{"compound": "rhombohedral AsSYZn", "space_group": "R3̄m", "method": "rVV10", "volume [Å³/atom]": 23}
{"compound": "orthorhombic Al₂As₂BSb", "space_group": "Imm2", "method": "DFT (PBEsol)", "volume [Å³/atom]": 21}